We ran r2SCAN+rVV10 on interstitial Cu in Cd3Zn2TeSe4 in Imm2 and found that its ΔV_rel(Cu_i) is 16.4 Å3 and its change in total magnetization of the cell upon insertion of one Cu atom is 0.00 μ_B.
We ran r2SCAN+rVV10 on the Cu interstitial (Cuᵢ) in AgIn₃P₂Te₂ in P4̄m2 (remark: with one Ag atom pushed out of its site) and found that its ΔV_rel(Cu_i) is 6.8 Å3.
When interstitial Cu in Co7Ni3 in Amm2 is calculated with DFT (r2SCAN) (remark: with one Co atom pushed out of its site), the ΔV_rel(Cu_i) is 18.6 Å3.
We ran DFT (r2SCAN) on the Cu interstitial (Cuᵢ) in PtSi₆₄ in R3̄m and found that its ΔV_rel(Cu_i) is 6.0 Å3 and its change in total magnetization of the cell upon insertion of one Cu atom is 0.00 μ_B.